Pb2Se3S in Fmm2 was studied in PET-OMAD-S (machine-learned potential), where its minimum optical phonon frequency ω_min at the Γ point (imaginary modes negative) equals -52.91 cm-1.
MAX-phase V2GaC was studied in hybrid DFT (HSE06), where its minimum optical phonon frequency ω_min at the Γ point (imaginary modes negative) equals 101.7 cm-1.
Sr2H3Br in P-3m1 was studied in r2SCAN+D3(BJ), where its minimum optical phonon frequency ω_min at the Γ point (imaginary modes negative) equals 92.32 cm-1, its average high-frequency dielectric constant equals 3.929 and its zero-frequency electronic refractive index (directional average) equals 1.982.
WPt2Cu in P4/mmm (under biaxial strain of +1.5% in the (100) plane) was studied in EAM (force field), where its minimum optical phonon frequency ω_min at the Γ point (imaginary modes negative) equals 66.24 cm-1.
Within hybrid DFT (HSE06), Ba2SnO4 (barium orthostannate) in Pbam is found to have a minimum optical phonon frequency ω_min at the Γ point (imaginary modes negative) of 67.59 cm-1.
Within r2SCAN+D3(BJ), ordered Mg0.5Cd0.25Zn0.25O in I-42m (under biaxial strain of +1.6% in the (001) plane) is found to have a minimum optical phonon frequency ω_min at the Γ point (imaginary modes negative) of 128.2 cm-1, an average high-frequency dielectric constant of 3.694 and a zero-frequency electronic refractive index (directional average) of 1.922.
Within PET-OMAD-S (machine-learned potential), Sr2PdPtCd6 in Amm2 is found to have a minimum optical phonon frequency ω_min at the Γ point (imaginary modes negative) of 42.55 cm-1.
Bi12SnO20 in I23 was studied in DFT (PBEsol), where its minimum optical phonon frequency ω_min at the Γ point (imaginary modes negative) equals 47.15 cm-1, its average high-frequency dielectric constant equals 6.539, its zero-frequency electronic refractive index (directional average) equals 2.557 and its double refraction (ne − no) equals 0.000.
Within DFT (PBEsol), ordered AlP0.625Sb0.375 in Pm (+2.25% biaxial (010) strain at constant perpendicular cell length) is found to have a minimum optical phonon frequency ω_min at the Γ point (imaginary modes negative) of 43.50 cm-1.
RaInO6I in P312 was studied in DFT (PBEsol), where its minimum optical phonon frequency ω_min at the Γ point (imaginary modes negative) equals 78.06 cm-1, its average high-frequency dielectric constant equals 3.504 and its zero-frequency electronic refractive index (directional average) equals 1.872.
Within DFT (PBEsol), orthorhombic tridymite (SiO2) in C2221 is found to have a minimum optical phonon frequency ω_min at the Γ point (imaginary modes negative) of 40.17 cm-1, an average high-frequency dielectric constant of 2.227 and a zero-frequency electronic refractive index (directional average) of 1.492. Experiment gives SiO2 (amorphous) an electronic permittivity of 2.098 (extrapolated from visible refractive index, refractive index dispersion). Experiment gives SiO2 (α-cristobalite) a refractive index of 1.484 (single value).
Within PET-OMAD-S (machine-learned potential), BaLaIr2Ge2 in P4mm is found to have a minimum optical phonon frequency ω_min at the Γ point (imaginary modes negative) of 83.84 cm-1.